Computed values

At the PBE level, CdMg₂O₃ in P3m1, no. 156 shows a calculated band-gap energy of 1.0 eV.